Computed values

Q: What does DFT-r2SCAN give for cubic Ga2RuCo in Fm-3m?
A: The ΔEf is -0.27 eV/atom.

Q: What does r2SCAN+rVV10 give for orthorhombic WNb5Te4 in Cmmm?
A: The ΔEf is -0.33 eV/atom.

Task: estimate the DFT-HSE06 result for orthorhombic Ga2S3 in Imm2.
Answer: ΔEf -0.78 eV/atom
In the lab, Ga2S3 (Cc) shows a formation enthalpy of -122.8 kcal/mol (298 K).

Task: estimate the r2SCAN+rVV10 result for orthorhombic CdBa2O3 in Immm.
Answer: ΔEf -2.29 eV/atom

Q: What does r2SCANh give for rhombohedral PbGa26GeAs26 in R3m?
A: The ΔEf is -0.44 eV/atom.

Q: What does DFT-r2SCAN give for orthorhombic Sn3Zn3Sb6O16 in Pccm?
A: The ΔEf is -1.47 eV/atom.

Task: estimate the r2SCAN+rVV10 result for tetragonal CdAg2GeTe4 in I-4.
Answer: ΔEf -0.17 eV/atom

Q: What does DFT-r2SCAN give for orthorhombic MnNa3O4 in Pmn21?
A: The ΔEf is -1.87 eV/atom.